Computed values

InGaZnO₄ quenched into the amorphous state at 3 K ps⁻¹, O atom (bonded to 2 Ga and 2 Zn at 1.88 to 2.17 Å), defect-free, quenched sample 6 | r²SCAN with semicore states (remark: such values missed their lab check; a learned potential made the glass) | quadrupole coupling C_Q of ¹⁷O: 3.37 MHz
interstitial H near the interface of SiO2 on Ge(001), 1.0 Å into the amorphous SiO2 from interface 2, bonded to 1 O at charge +1, bonded to 1 Ge at charge -1 | HISS (remark: one site in one model; a metastable level in HSE06; its rebonding leaves an atom further out short of a bond; the H stays a proton, with its electrons on the stack's own atoms; its depth differs with its charge; the same calculation in HSE06 missed its lab check) | transition level above valence band of Ge (0/-1): 0.45 eV
gas-phase abstraction Co(Me-amd)2 + CH3 → Co(CH3NC(CH3)NCH2)(Me-amd) + CH4, Me-amd: N,N'-dimethylacetamidinate | PBE0-D3(BJ)//ωB97X-D3(BJ) (remark: the same calculation in ωB97M-V missed its lab check on transition metals' reaction enthalpies; spin-contaminated) | reaction enthalpy at 298 K: -83.8 kJ/mol
amorphous oxide with a metal composition of In:Ga:Zn = 2:1:2, O atom (bonded to 1 In, 1 Ga and 1 Zn; 3.54 Å from the defect) at interstitial H (charge +1; as a hydroxyl; nearest metals In at 2.5 Å, In at 2.5 Å, In at 2.7 Å, Zn at 3.0 Å and In at 3.3 Å) | LAK on r²SCAN geometries (remark: such values missed their lab check; a learned potential made the glass) | quadrupole coupling C_Q of ¹⁷O: 4.02 MHz
cyclo[C(CH3)CH2CH2CH2CH] adsorbed on Si-terminated HfSi(210) (axes b < c < a) | optB88-vdW//rev-vdW-DF2 (remark: the same calculation in rev-vdW-DF2 missed its lab check) | adsorption energy (negative if bound): -1.01 eV | formation energy (against CH4(g) and H2(g)): 4.23 eV
CH₃CH₂O adsorbate on Mo(110) precovered with acetylacetonate (acac) at an areal density of 2.3 nm⁻², 1.75 nm² cell, acac: acetylacetonate | rev-vdW-DF2 (remark: the layer has a lower arrangement that the search missed) | net Bader charge on the adsorbate: -0.63 e | work function change on adsorption: -0.27 eV | highest harmonic wavenumber of the adsorbate: 3015 cm-1
Zn diffusion along the coincidence interface of Ru(0001) with Si-terminated 3C-SiC(111), matched at 4:3 surface cells, rotated by 30°, SiC strained by 1.4% and 1.4% | RPBE (remark: the same calculation in r2SCAN missed its lab check; an idealized interface) | migration barrier of the pair of substitutional Zn and a vacancy on Ru sites (along [2-1-10]): 1.69 eV | migration barrier of the pair of substitutional Zn and a vacancy on Ru sites (along [01-10]): 1.69 eV | migration barrier of the Zn interstitial or interstitialcy (along [2-1-10]): 1.19 eV | migration barrier of the Zn interstitial or interstitialcy (along [01-10]): 1.19 eV
H loss from adsorbed CH₃CH(CH₃)OH to give CH₃CH(CH₃)O* and H* on Ir(111) after preadsorption of 1.9 C5H5 per nm², 1.61 nm² cell | harmonic transition-state theory on RPBE//rev-vdW-DF2 (remark: the layer has a lower arrangement that the search missed; any barrier to entering the layer is left out; may be too fast, as any rise to the separated fragments isn't counted) | log10 of the reaction probability per collision from the gas (300 °C, if the layer doesn't block it): -12.2
ZnTe in F-43m, Mn on Zn's site, in its lowest form at each charge | r²SCAN (remark: not checked against measurements) | relaxation volume (charge 0): 6.0 Å³ | slope of the formation energy with tensile biaxial strain in the (001) plane (charge 0): -17 meV/% | slope of the formation energy with tensile strain under uniaxial stress along [110] (charge 0): -9 meV/%
vanadium nitride (VN) in #187, vacancy-mediated Mn diffusion, on N's site, paired with a vacancy of N, rich limits set by the pure elements or spontaneous vacancies, ignoring other compounds | optB86b-vdW on r²SCAN geometries (remark: the same calculation in r2SCAN missed its lab check; a lower path may be missing; diffusion in real samples may be far faster) | activation energy of diffusion with equilibrium vacancies (V-rich): 3.91 eV | activation energy of diffusion with equilibrium vacancies (N-rich): 6.64 eV
amorphous oxide with a metal composition of In:Ga:Zn = 1:1:4, O atom (bonded to 2 In and 2 Zn; 3.44 Å from the defect) at an O vacancy holding one H (charge -1; as H on metal; the missing O was bonded to 1 In and 2 Zn; nearest metals Zn at 1.6 Å, Zn at 1.8 Å, In at 1.8 Å, Zn at 2.8 Å and In at 2.9 Å) | HSE06 on r²SCAN geometries (remark: such values missed their lab check; a learned potential made the glass; metals trap two of the electrons, and in HSE06 such forms are almost never as stable as charge +1) | quadrupole coupling C_Q of ¹⁷O: -3.35 MHz
β-Si3N4(0001) with 6.0 NH2 and 6.0 NH per nm², band of the scissor of NH2 bonded to Hf and Si (one mode per cell) at the reacting site after the step N-Hf(NH2)(NMe2)2* + NH3 → N-Hf(NH2)2(NMe2)* + HNMe2 (earlier: Hf(NMe2)4 binds at N-H and loses NMe2 as HNMe2, then NH3 replaces the grafted group's NMe2 with NH2, releasing HNMe2), 1.5 nm² cell | r²SCAN+rVV10 (remark: such values missed their lab check in r2SCAN+rVV10; the product may have lower forms) | harmonic wavenumber: 1568 cm-1 | harmonic wavenumber with D in place of H: 1163 cm-1